First-principles data

Crystal, Symmetry, Functional, Result
Ba4UPu3O12, "P-1, #2", r²SCAN+U, Bader partial charge averaged over Ba sites 1.58 e; Bader partial charge averaged over U sites 2.76 e; Bader partial charge averaged over Pu sites 2.28 e; Bader partial charge averaged over O sites -1.33 e
TaNbNiP, "P21/m, #11", r2SCAN, total DOS at the Fermi energy calculated with SOC 0.50 per eV per atom; atomisation energy per atom including spin-orbit effects 6.22 eV per atom
KHgNiCl6, "C2, #5", r²SCAN+U+rVV10, total magnetic moment per atom 0.11 μ_B/atom
Ba2Au6GaBi, "C2/m, #12", r2SCAN, unscreened free-carrier plasma energy ħω_p 3.63 eV; smallest principal Drude plasma energy ħω_p 2.30 eV; energy of the lowest plasmon mode 9.27 eV; localised surface plasmon Q factor (−ε1/ε2) for 633 nm light 0.49; solar absorptance of an opaque sample 38 %; fraction of daylight transmitted by a 10-nm-thick film 33 %
Ba2AuZn4Al3, "P-4m2, #115", r2SCAN, λ at the reflectance dip 390 nm; dip reflectivity R_dip 51 %
RbK2CeI6, "R3, #146", HSE06, calculated bandgap energy 4.43 eV
Ag2Sc2PuS6, "C2/m, #12", r2SCAN, conduction-band density-of-states effective mass 12 m_e; effective density of states at the conduction band edge at room temperature 1e+21 cm⁻³; CB1–CB2 separation within the CBM spin channel 0.13 eV; mh* 1.2 m_e; effective hole mass for density of states calculations 2.2 m_e; effective density of states in the valence band at room temperature 8.4e+19 cm⁻³
Na3Li3MgCl8, "R-3m, #166", r2SCAN, conduction-band effective mass 0.44 m_e
Y3AgGeS7, "P63, #173", r2SCAN, Pugh's ductility index (B/G) 2.16; vl 4.95 km s⁻¹; sound velocity vT (shear mode) 2.65 km s⁻¹; average acoustic velocity 2.96 km s⁻¹; Debye temperature 320 K; minimum lattice thermal conductivity 0.75 W m⁻¹ K⁻¹
Sc6GaS5, "C2/m, #12", r2SCAN, reflectivity for light of wavelength 450 nm 39 %; reflectivity for light of wavelength 550 nm 46 %; reflectivity for light of wavelength 633 nm 46 %; reflectivity for light of wavelength 650 nm 45 %
Mg2Pt4Al3, "Cmce, #64", r2SCAN, total DOS at the Fermi energy calculated with SOC 0.32 per eV per atom; atomisation energy per atom including spin-orbit effects 4.79 eV per atom
lawsonite (CaAl2Si2O7(OH)2·H2O), "Pnma, #62", r²SCAN+SOC, valence-band spin splitting 0.00 meV; spin-splitting coefficient αVB 0.00 eV Å; energy separation of the spin-split conduction bands 0.00 meV; conduction-band spin-splitting constant α 0.00 eV Å
Ca2Pd5Sn3, "Cmc21, #36", r2SCAN, Bader partial charge averaged over Ca sites 1.40 e; Bader partial charge averaged over Pd sites -0.72 e; Bader partial charge averaged over Sn sites 0.27 e
Mg2Rh5GeB2, "P4/mbm, #127", r2SCAN, Rh 4d orbital occupancy per atom 8.4; occupied Rh 4d band centre relative to EF -3.20 eV; Ge 4s orbital occupancy per atom 1.3; occupied Ge 4s band centre relative to EF -10.07 eV; Ge 4p orbital occupancy per atom 2.8; occupied Ge 4p band centre relative to EF -4.57 eV
Mg3In12Sn, "P4/mmm, #123", r2SCAN, interband part of Im ε(ω) at a photon energy of 3 eV 4.4; interband part of Im ε(ω) at a photon energy of 5 eV 0.94
K2ReCl4F2, I4/mmm, r²SCAN+rVV10, magnitude of ms(Re) with SOC 1.32 μB